Calculated properties

PBEsol ΔSCF on r2SCAN+rVV10 geometries run on NiSi(010) (clean surface, Pnma indexing, b = shortest axis), surface Ni atom (bonded to 4 Si, and to Cl of the adsorbate; 0.3 Å above the adsorbate-free surface's top heavy atom) beside intact adsorbed HfCl4, coverage 0.89 per nm² (remark: its lab check passed, but had no case like this; the thin slab distorts; the surface is metastable, as it has a lower form) finished: Ni 2p3/2 chemical shift referenced to the substrate's own Ni 2p3/2 line = -0.79 eV